First-principles data

- bare Cu(111) versus methylated amorphous SiO2 (a model of SiOCH), with 2.8 Si-CH3 and 1.4 OH per nm², initial uptake of RuO4 after the inhibitor butylphosphonic acid (100 Pa; a layer with a one-molecule gap in each cell wherever it stays, which leaves SiOCH with none), precursor at 10 Pa: transition-state theory on optB88-vdW//r2SCAN+rVV10 (no better than guessing on published processes) (remark: r2SCAN+rVV10 missed its lab check on sticking probabilities; first steps on ideal surfaces, not a film's selectivity; one patch of a glass that a learned potential made; the slab may have a lower form; this approach missed its lab check on selectivity; uptake on Cu(111) is rough; uptake on SiOCH may be too low) log10 of the relative uptake rate on Cu(111) versus SiOCH at 150 °C 7.3, log10 of the relative uptake rate on Cu(111) versus SiOCH at 250 °C 5.8